{"compound": "Al₃As₂Ga₃P₄", "space_group": "P3m1, trigonal", "method": "PET-OMat-S (machine-learned potential)", "formation energy [eV/atom]": -0.47}
{"compound": "Ga₅RhZr₃", "space_group": "P6̄2m, hexagonal", "method": "OFR2", "calculated energy gap [eV]": 0.00}
{"compound": "La2OsPd", "space_group": "Amm2", "method": "DFT-PBEsol", "remark": "doubtful: it relaxed to a cell whose proportions differ from the given one's by over 8%", "atomic volume [Å³/atom]": 23.4}
{"compound": "NaCl-type AsSn", "system": "at 1 GPa", "method": "DFT (LDA)", "mean density of states in a window of roughly ±0.2 eV centred on E_F [states/eV per atom]": 0.302, "Fermi-surface average of v_F [10⁵ m/s]": 15.45}